Calculations on orthorhombic Ta₂Nb₃C₂N₃ [Amm2] ((001) in-plane biaxial strain of +2%, no out-of-plane cell relaxation) with PET-MAD-S 1.6 (machine-learned potential) yield an energy relative to the unstrained cell of 18.74 meV/atom and a mean in-plane stress, positive in tension of 13.04 GPa.
With PBEsol, we obtain for monoclinic ordered HfGe₀.₅Si₀.₅O₄ [Pm] ([001], [010] shear strain component = +3%) an energy relative to the unstrained cell of 3.720 meV/atom and a shear stress of 3.777 GPa.
Calculations on trigonal Co₅Cu [P-3m1] ((0001) plane strained biaxially by +1.6%) with PBE (remark: doubtful) yield an energy relative to the unstrained cell of 7.198 meV/atom.
With PET-MAD-S 1.6 (machine-learned potential), we obtain for Cd3In [Immm] (-0.8% uniaxial strain along [100]) an energy relative to the unstrained cell of 0.368 meV/atom and a uniaxial stress, positive in tension of -0.653 GPa.
Calculations on B2 CsCl ((111) plane strained biaxially by -1%) with PBEsol yield an energy relative to the unstrained cell of 0.708 meV/atom and a mean in-plane stress, positive in tension of -0.338 GPa.
With r²SCAN, we obtain for trigonal SnSi₂CGe₂ [P3m1] ((0001) plane strained biaxially by -1%) an energy relative to the unstrained cell of 2.832 meV/atom and a mean in-plane stress, positive in tension of -2.373 GPa.
Calculations on Al2PAs [R3m] (+3.6% biaxial strain in the (0001) plane) with GFN1-xTB (tight binding) yield an energy relative to the unstrained cell of 23.00 meV/atom and a mean in-plane stress, positive in tension of 4.489 GPa.
With PBEsol, we obtain for tetragonal ordered Hf₀.₂₅Zr₀.₇₅O₂ [I-42m] (uniaxially strained by -1% along [110]) an energy relative to the unstrained cell of 0.867 meV/atom and a uniaxial stress, positive in tension of -2.423 GPa.
Calculations on In4GaPAs4 [R3m] (+1.2% uniaxial strain along [0001]) with PBEsol yield an energy relative to the unstrained cell of 1.141 meV/atom and a uniaxial stress, positive in tension of 1.178 GPa.
Calculations on tetragonal YSc₂N₃ [P4/mmm] ((100) plane strained biaxially by +1.5%) with PBEsol yield an energy relative to the unstrained cell of 6.840 meV/atom and a mean in-plane stress, positive in tension of 6.270 GPa.
With PBEsol, we obtain for orthorhombic LiCuB₂C₂ [Imm2] (uniaxially strained by -0.8% along [001]) an energy relative to the unstrained cell of 0.838 meV/atom and a uniaxial stress, positive in tension of -3.964 GPa.
With MACE-MPA-0+D3(BJ) (machine-learned potential), we obtain for WMoS3Te [P3m1] (-4.5% biaxial strain in the (0001) plane) an energy relative to the unstrained cell of 73.33 meV/atom and a mean in-plane stress, positive in tension of -15.05 GPa.
Calculations on trigonal ordered MoS₀.₅Se₁.₅ [P3m1] ((0001) plane strained biaxially by +3%) with LDA yield an energy relative to the unstrained cell of 24.38 meV/atom and a mean in-plane stress, positive in tension of 6.737 GPa.
With rigid-ion Morse (force field), we obtain for monoclinic SnGeSi₄O₁₂ [C2] ((001) in-plane biaxial strain of +2%, no out-of-plane cell relaxation) an energy relative to the unstrained cell of 2.695 meV/atom and a mean in-plane stress, positive in tension of 1.446 GPa.
With MACE-MPA-0+D3(BJ) (machine-learned potential), we obtain for a sheet of Si3C5 (-0.8% biaxial strain in its plane) an energy relative to the unstrained cell of 1.769 meV/atom and a mean in-plane stress, positive in tension of -1.961 N/m.
With PET-OMat-S (machine-learned potential), we obtain for a 2D slab of TaMoSe₄ (uniaxial strain of +2% in the sheet plane, transverse to the shortest primitive vector) an energy relative to the unstrained cell of 2.363 meV/atom and a uniaxial stress, positive in tension of 1.161 N/m.
With MACE-MPA-0 (machine-learned potential), we obtain for MnPd2 [Pnma] (-2% biaxial strain in the (001) plane) an energy relative to the unstrained cell of 9.358 meV/atom and a mean in-plane stress, positive in tension of -5.004 GPa.
With SevenNet-l3i5 (machine-learned potential), we obtain for monoclinic ZrVSe₄ [Pc] ((001) in-plane biaxial strain of +1.6%, no out-of-plane cell relaxation) (remark: doubtful: it relaxed to a cell whose proportions differ from the given one's by over 8%) an energy relative to the unstrained cell of 4.623 meV/atom and a mean in-plane stress, positive in tension of 2.063 GPa.
With PBE+D3(BJ), we obtain for tetradymite-type Sb₂SeTe₂ ((0001) plane strained biaxially by +2.25%) an energy relative to the unstrained cell of 6.894 meV/atom and a mean in-plane stress, positive in tension of 1.630 GPa.
With PET-OMat-S (machine-learned potential), we obtain for monoclinic NiFe [C2/m] ((100) plane strained biaxially by -1.5%) an energy relative to the unstrained cell of 6.020 meV/atom and a mean in-plane stress, positive in tension of -5.865 GPa.
With PBEsol, we obtain for InGaAl2P4 [R3m] (+1.5% biaxial strain in the (10-10) plane) an energy relative to the unstrained cell of 4.613 meV/atom and a mean in-plane stress, positive in tension of 2.299 GPa.
Calculations on CoNi5O6 [P-3m1] (+1.2% biaxial strain in the (0001) plane) with PET-OMat-S (machine-learned potential) yield an energy relative to the unstrained cell of 2.506 meV/atom and a mean in-plane stress, positive in tension of 3.584 GPa.
With PBE, we obtain for tetragonal KAgTe [P4/nmm] (under uniaxial strain of +1.5% in the [100] direction, other dimensions fixed) an energy relative to the unstrained cell of 0.934 meV/atom and a uniaxial stress, positive in tension of 0.623 GPa.
Calculations on trigonal Se [P3₁21] ((0001) plane strained biaxially by +2%) with vdW-DF2 yield an energy relative to the unstrained cell of 1.676 meV/atom and a mean in-plane stress, positive in tension of 0.413 GPa.
With PBEsol, we obtain for cubic Hf₃N₄ [I-43d] ((001) plane strained biaxially by +2.4%) an energy relative to the unstrained cell of 4.176 meV/atom and a mean in-plane stress, positive in tension of 2.329 GPa.
Calculations on AlInGa2Sb4 [Pm] (+0.8% biaxial strain in the (001) plane) with PBE yield an energy relative to the unstrained cell of 0.948 meV/atom.
With r²SCAN, we obtain for zinc-blende SiGe [F-43m] (+1.5% biaxial strain in the (001) plane) an energy relative to the unstrained cell of 4.590 meV/atom and a mean in-plane stress, positive in tension of 2.336 GPa.
With MACE-MPA-0 (machine-learned potential), we obtain for Ti2CSi [R-3m] (-0.75% biaxial strain in the (10-10) plane) an energy relative to the unstrained cell of 1.145 meV/atom and a mean in-plane stress, positive in tension of -1.878 GPa.
With GFN1-xTB (tight binding), we obtain for monoclinic ordered WS₀.₅Se₁.₅ [P2/m] ((001) plane strained biaxially by -1%) an energy relative to the unstrained cell of 2.459 meV/atom and a mean in-plane stress, positive in tension of -2.191 GPa.
With PBEsol, we obtain for a 2D slab of CdI₂ (+1% in-plane biaxial strain) an energy relative to the unstrained cell of 1.005 meV/atom and a mean in-plane stress, positive in tension of 0.352 N/m.
Calculations on cubic ordered Ba₀.₅Sr₀.₅TiO₃ [Fm-3m] (under uniaxial strain of +1.6% in the [001] direction, other dimensions fixed) with rigid-ion Morse (force field) yield an energy relative to the unstrained cell of 2.254 meV/atom and a uniaxial stress, positive in tension of 3.529 GPa.
Calculations on chlorargyrite (AgCl) ((111) plane strained biaxially by -3%) with GFN1-xTB (tight binding) yield an energy relative to the unstrained cell of 1.715 meV/atom and a mean in-plane stress, positive in tension of -0.410 GPa.